Crystal & Case & Functional & Remark & ⁷¹Ga quadrupolar coupling constant C_Q [MHz] & Asymmetry ηQ of the quadrupole coupling tensor \\
\hline
InGaZnO₄ (amorphous) & Ga atom (bonded to 5 O; 2.94 Å from the defect) at interstitial H (charge +1; as a hydroxyl; nearest metals Ga at 2.5 Å, In at 2.6 Å, In at 2.7 Å, In at 2.9 Å and Ga at 2.9 Å) & DFT (r2SCAN) & such values missed their lab check; a learned potential made the glass; includes a lasting rearrangement of the glass; the sign means little, as η is near 1 & -10.4 & 0.95 \\